Simulation summary

r2SCAN+U+rVV10 gives 2H-BaNiO3 (space group P63/mmc) a minimum energy separation to the next conduction band for states near the CBM of 0.00 eV, an electron effective mass in the lightest direction of 1.19 m_e, a m*$_e$ along the heaviest axis of 3.09 m_e, an energy of the lowest opposite-spin conduction state above the conduction band minimum of 0.00 eV, a vertical energy gap from the conduction band edge to the next band up of 0.28 eV and a minimum energy spacing between the highest and second-highest valence bands near the band edge of 0.00 eV.